inward diffusion of F at the Ru/Si-terminated CsCl-type RuSi(110) surface (the most weakly bound atom of an adsorbed layer of 9.6 F atoms/nm² (7 per cell), with the others left on the surface, from its most stable site up to 2.15 Å deep to that 2.15 to 4.3 Å deep) was studied in rev-vdW-DF2 (remark: not checked against measurements; a host atom moved far off its site; metastable, as a structure with a displaced host atom lies over 1 eV lower; the saddle leads to a state with a displaced host atom; not the effective barrier, as the route passes a lower minimum that would trap the atom), where its energy of the saddle point relative to the starting site, without zero-point energy equals 0.18 eV.